We ran PET-OMAD-S (machine-learned potential) on Rb₅H₃Cl₂(100) surface [C2/m, monoclinic] (6.2 Å film) and found that its γ_surf is 0.29 J/m2.
We ran DFT-HSE06 on the (10-10) surface of Sc6PtTe2 [P-62m] (20.1 Å film) (remark: doubtful: it includes the strain energy of another functional's geometry) and found that its γ_surf is 0.81 J/m2.
When CaMn₂Bi₂(010) surface [P2₁/m, monoclinic] (6.1 Å film) is calculated with DFT-PBEsol (remark: not the ground state), the γ_surf is 0.83 J/m2.
When V₂Pt₃(110) surface [I4/mmm, tetragonal] (7.6 Å film) is calculated with r2SCAN+SOC (remark: doubtful: it includes the strain energy of another functional's geometry), the γ_surf is 2.74 J/m2.
We ran PET-OMAD-S (machine-learned potential) on ZrVSb(001) surface [I4/mmm, tetragonal] (14.3 Å film) and found that its γ_surf is 1.20 J/m2.
We ran MACE-MPA-0 (machine-learned potential) on Tl₂Cu₂GeTe₄(110) surface [Fmm2, orthorhombic] (12.4 Å film) and found that its γ_surf is 0.09 J/m2.
When Cs₂TaI₆(111) surface [Fm3̄m, cubic] (19.7 Å film) is calculated with DFT-PBEsol, the γ_surf is 0.07 J/m2.
When MgSc₃Pd₂(110) surface [P4/mmm, tetragonal] (4.7 Å film) is calculated with MACE-MPA-0 (machine-learned potential), the γ_surf is 1.02 J/m2.
We ran DFT-r2SCAN on Ni₃Sn₂Sb(110) surface [Cmcm, orthorhombic] (17.7 Å film) and found that its γ_surf is 1.29 J/m2.
We ran DFT (LDA) on MgPb₂SSe₂(010) surface [Imm2, orthorhombic] (5.9 Å film) (remark: doubtful: it includes the strain energy of another functional's geometry) and found that its γ_surf is 0.31 J/m2.
When LaScNi₂Sn₂(101̄0) surface [P3̄m1, trigonal] (11.5 Å film) is calculated with r2SCAN+SOC (remark: doubtful: it includes the strain energy of another functional's geometry), the γ_surf is 1.65 J/m2.
When the (101) surface of Ca2ScPd3 [P4/mmm] (9.6 Å film) is calculated with r2SCAN+SOC, the γ_surf is 1.25 J/m2.
We ran HISS on Pd₆Au₅Al(001) surface [Immm, orthorhombic] (18.7 Å film) (remark: doubtful: it includes the strain energy of another functional's geometry) and found that its γ_surf is 1.11 J/m2.
When NbW₄(110) surface [C2/m, monoclinic] (12.7 Å film) is calculated with DFT-PBEsol, the γ_surf is 3.77 J/m2.
We ran BEEF-vdW on the (010) surface of BaN3Cl [P21/m] (8.9 Å film) (remark: doubtful: it includes the strain energy of another functional's geometry) and found that its γ_surf is 0.35 J/m2.
When CuSn₂(111) surface [Fm3̄m, cubic] (11.1 Å film) is calculated with PET-OMAD-S (machine-learned potential), the γ_surf is 0.53 J/m2.